Simulation summary

r2SCAN on r2SCAN+rVV10 geometries gives a free-standing ZrO₂ slab (parent phase: tetragonal P42/nmc, orientation: (101), cation layers: 6) (indexed on a 3.6 × 3.6 × 5.2 Å cell, 2 H₂O adsorbed on each face, 2 Y substituting for Zr and 1 O vacancy per 45 Å² cell, dopants in the central layers) (remark: not checked against measurements; sensitive to the arrangement of H) a magnitude of the doping-induced change in the vacuum-level step of 0.38 eV.
DD-PBE0 on HSE06 geometries gives the phosphorus–boron complex (P_Si–B_Si) in HfSiO₄ (space group I4₁/amd) (charge +1, spin 1/2, about Cs symmetry, nucleus: B with 4 O at 1.45 to 1.62 Å, part of the defect, 1.62 Å from the atom with the most spin) an isotropic component of the boron-11 hyperfine interaction of -13.8 MHz, a ¹¹B anisotropic hyperfine constant b (A∥ = a + 2b) of 2.99 MHz, an e²qQ/h for ¹¹B of 1.72 MHz and an atomic spin population (Voronoi partitioning) of -0.014 electrons.
HSE06 ΔSCF on r2SCAN geometries gives the niobium–chlorine complex (Nb_Zr–Cl_O) in monoclinic ZrO₂ (charge -2, on the O site with 3 Zr at 2.05 to 2.16 Å, atom: Cl with 3 Zr at 2.45 to 3.27 Å, 1 Nb at 2.46 Å and 8 O at 2.67 to 3.14 Å, part of the defect) (remark: such values missed their lab check, which had only other elements) a Cl 2p core-level binding energy shift relative to substitutional Cl on the O site in charge state +1 of -1.03 eV.
r2SCAN on HSE06 geometries predicts that the tungsten–fluorine complex (W_Hf–F_O) in HfZrO₄ (space group Pc) (polar orthorhombic phase, Hf and Zr in alternate (001) planes, charge 0, spin 3/2, on the O site with 2 Hf and 1 Zr at a mean 2.11 Å, about C1 symmetry, nucleus: O with 1 Hf at 2.04 Å and 2 Zr at 2.04 to 2.15 Å, 2.8 Å from the atom with the most spin) (remark: in a test radical the isotropic part was over 25% off the all-electron value) has an isotropic ¹⁷O HFCC of -10.8 MHz and an axial component of the ¹⁷O hyperfine tensor, (A∥ − A_iso)/2 of -1.11 MHz.
PBEsol on HSE06 geometries predicts that interstitial H (charge +1; 3.8 Å into the amorphous GeO2 from the interface; nearest its centre are H at 0.0 Å, O at 1.0 Å and O at 1.8 Å) in a stack of GeO₂/Ge(001) interface (remark: atoms' shifts narrowly missed their lab check; one small model of the interface) has a defect-induced O 1s BE shift in the initial-state approximation (one atom, 1.0 Å from the defect center) of 2.47 eV, a defect-induced O 1s BE shift in the initial-state approximation (one atom, 1.8 Å from the defect center) of 0.81 eV, a defect-induced Ge 2p BE shift in the initial-state approximation (one atom, 2.4 Å from the defect center) of 1.18 eV, a defect-induced O 1s BE shift in the initial-state approximation (one atom, 2.4 Å from the defect center) of 0.65 eV, a defect-induced Ge 2p BE shift in the initial-state approximation (one atom, 2.5 Å from the defect center) of 0.55 eV and a defect-induced Ge 2p BE shift in the initial-state approximation (one atom, 2.6 Å from the defect center) of 1.23 eV.
DFT-PBEsol gives the band of the Si-N stretch of NH bonded to Ru and Si (one mode per cell) at the reacting site after the step N-H* + Ru(EtCp)(dmpd) → N-Ru(EtCp)* + Hdmpd (dmpd = 2,4-dimethylpentadienyl) on NH₂/NH-terminated β-Si₃N₄(0001) (6.0 NH₂ nm⁻², 6.0 NH nm⁻²) (cell area 1.5 nm²) (remark: such values missed their lab check in r2SCAN+rVV10; the product may have lower forms) a harmonic vibrational frequency of 873 cm^-1.
PBEsol on rescaled r2SCAN geometries gives cleavage fracture on a (111) plane decorated with Mo_Ir substitutional defects in Ir (space group Fm3̄m) (Mo areal density 3.91 nm⁻², i.e. 1 per 4 in-plane primitive cells, uncharged cell, interlayer spacing 2.22 Å at the cut) (remark: not checked against measurements) an ideal work of separation to form two relaxed surfaces of 5.56 J/m^2.
PBEsol on HSE06 geometries predicts that an O vacancy (charge +2; 5.6 Å into the amorphous ZrO2 from the interface; nearest its centre are O at 1.7 Å, Zr at 2.5 Å and O at 2.6 Å) in a stack of amorphous ZrO₂ film on amorphous Al₂O₃ (remark: atoms' shifts narrowly missed their lab check; one small model of the interface; includes a wider rearrangement of the stack) has a defect-induced O 1s BE shift in the initial-state approximation (one atom, 3.6 Å from the defect center) of 0.08 eV, a defect-induced Zr 3d BE shift in the initial-state approximation (one atom, 3.6 Å from the defect center) of 0.12 eV and a defect-induced O 1s BE shift in the initial-state approximation (one atom, 3.7 Å from the defect center) of 0.11 eV.
HISS predicts that S on C's site next to interstitial C in 4H-SiC (space group P63mc) (on the hexagonal site of C, net spin 1 μB at charge +1 and 0 μB at charge 0, in a metastable form at charge 0) (remark: such values missed their lab check) has a relaxation energy in charge state +1, from the equilibrium geometry of charge state 0 of 0.71 eV, a mean number of phonons emitted (Huang–Rhys factor) on relaxing in charge state +1 from the charge 0 geometry of 17, a ħω_eff, charge state q = +1, along the +1/0 configuration coordinate of 39 meV, a relaxation energy in charge state 0, from the equilibrium geometry of charge state +1 of 0.56 eV, a mean number of phonons emitted (Huang–Rhys factor) on relaxing in charge state 0 from the charge +1 geometry of 11 and a ħω_eff, charge state q = 0, along the +1/0 configuration coordinate of 47 meV.
HSE06-D3(BJ) gives the band of the symmetric C-H stretch of CH3 bonded to N (6 modes per cell) at the reacting site after the step Hf(NMe2)4 → Hf(NMe2)3* + NMe2* on pristine AlN(101̄0) (cell area 0.9 nm²) (remark: not checked against measurements; this method's intensities are noisy here, and weak ones by twofold or more; the product may have lower forms) an infrared intensity per cell for polarization perpendicular to the surface of 88 km/mol.
r2SCAN+rVV10//rev-vdW-DF2 gives SiH2I2 adsorbed on Ru/Si-terminated CsCl-type RuSi(110) precovered with 16.5 Ru per nm² (surface cell area 0.97 nm²) (remark: the same calculation in rev-vdW-DF2 missed its lab check on clean surfaces; may include the slab's own magnetism; the program warned about an electronic state; an adsorbed state may be short-lived; it may split as it lands; it binds differently on the clean surface) an adsorption energy penalty vs. the clean surface (positive = weaker binding) of 0.13 eV.
r2SCAN molecular dynamics gives the recoil ejection of SiF2 from the surface of reconstructed OH-terminated amorphous SiO₂ surface with 2.8 HF/nm² added (SiF₂ given 20.83 eV along the outward surface normal as one unit, bound by 2 Si-O bonds, Si 3.09 Å beneath the top atom, 1.45 nm² cell, T = 0 K, one MD run, leaving fragment counted as the kicked atoms and any ligands that stayed on them, without those that detached) (remark: a learned potential made the glass) a sum of the atomic-sphere magnetic moments of the departing fragment at 105.17 fs of 0.00 μB.